DFT results

| Formula | Space group | System | Method | Remark | Substitution energy [eV] |
|---|---|---|---|---|---|
| Al4NP3 | Cm | Ge substituting for Al (site 3 of 4), 1 in 16 | optB88-vdW | doubtful: it includes the strain energy of another functional's geometry | 2.48 |
| tetragonal TiTaNiAu | P4mm | Co replacing Ni, 1 out of 8 | HSE06 | doubtful: it includes the strain energy of another functional's geometry | 0.98 |
| tetragonal NpSi3 | P4/mmm | Ta replacing Np, 1 out of 8 | PBEsol | - | 1.71 |
| wolframite-type scandium orthotantalate | - | Ni replacing Ta, 1 out of 4 | HSE06 | doubtful: the cell isn't fully relaxed | 11.31 |
| trigonal GaAl5As5Sb | P3m1 | P replacing Sb, 1 out of 4 | PET-MAD-S 1.6 (machine-learned potential) | - | -1.05 |
| monoclinic Ge4SSe3 | P2_1 | Ag replacing Ge (site 4 of 4), 1 out of 16 | r²SCAN+rVV10 | - | 0.78 |
| 1T-titanium disulphide | - | Hf replacing Ti, 1 out of 9 | SevenNet-0+D3(BJ) (machine-learned potential) | - | -0.56 |
| CsRbTl2I4 | P2/m | In substituting for Tl (site 1 of 2), 1 in 8 | HSE06 | - | 0.49 |
| tetragonal Y2Cu3Zn4Al | P-4m2 | Pb replacing Al, 1 out of 4 | r2SCAN | - | 0.71 |
| monoclinic Au5Ag2Zn5 | C2/m | Cd replacing Au (next to 4 Ag, 2 Au and 6 Zn), 1 out of 15 | r2SCAN | - | 0.45 |
| trigonal Y4ZrSi3 | P-31m | Hf replacing Zr, 1 out of 4 | rVV10 | doubtful: it includes the strain energy of another functional's geometry | 0.19 |
| Ruddlesden-Popper Ba2ZrO4 | I4/mmm | Co replacing Zr, 1 out of 5 | r2SCAN | - | 8.96 |